DFT results

r2SCAN meta-GGA gives the (1 1 2) face of DyPt2Si2 (space group I4/mmm) a work function of 4.4 eV. PBEsol+DMFT at 600 K with a fixed double counting, paramagnetic predicts that B4Mn (space group Im-3m) has a paramagnet's gap by DMFT of 0.0 eV, a mass enhancement by DMFT of 1.07, an electronic heat capacity coefficient γ by DMFT, per formula unit of 3.2 mJ/(mol K²), an instantaneous local moment by DMFT of 1.712 μB and a lasting local moment by DMFT of 0.07 μB. DFT (PBEsol) predicts that CGaV2 MAX phase has a density of 6.58 g/cm³, an energy above competing phases of -74 meV/atom and a states at Fermi level of 0.57 per eV per atom. As measured, CGaV2 (P63/mmc) has a density of 6.39 g/cm³ (theoretical density from lattice parameters). r2SCAN meta-GGA predicts that Li2CaSiSe4 (space group I-42m) has a volume of 23 Å³/atom. HSE06 hybrid DFT gives BBaF3O (space group P21/c) a theoretical least direct gap of 9.30 eV. r2SCAN meta-GGA gives Ba3O6Y2 (space group I4/mmm) a net moment of 0.0 μB/atom. r2SCAN+rVV10 predicts that the (10-13) face of SSn3Te2 (space group P-3m1) (remark: perhaps lowered by a distortion) has a surface energy of 0.3 J/m2. HSE06 hybrid DFT gives ordered AlSb0.25As0.75 (space group P-43m) a theoretical band gap of 1.4 eV. r2SCAN meta-GGA gives AsNiTi (space group Pnma) a bulk modulus of 177 GPa. r2SCAN meta-GGA predicts that F7RbSc2 (space group Cmmm) has a bulk modulus of 84 GPa. r2SCAN meta-GGA predicts that AsGeY2 (space group Cmcm) has a volume of 24 Å³/atom. the relaxation of a second structure type (r2SCAN) gives rock-salt PbPo a theoretical change of the functional's gap to the zinc-blende form of -0.25 eV and a change of volume to the zinc-blende form of 37.9 %. r2SCAN+rVV10 gives InNi2Y (space group Pmma) a net moment of 0.0 μB/atom. r2SCAN meta-GGA predicts that BCe2Pt2Rh4 (space group P4/mmm) has a density of 12.65 g/cm³, an energy above competing phases of 25 meV/atom, a cohesive energy of 6.13 eV/atom and a states at Fermi level of 0.51 per eV per atom. r2SCAN meta-GGA predicts that SmCu2Sn2 (space group P4/nmm) (remark: 4f levels left out) has a theoretical band gap of 0.0 eV. derived from r2SCAN and from the RPA on the volume (on r2SCAN's orbitals) gives Li2O3Si (space group Cmc21) a shrinkage by the RPA of -0.3 %.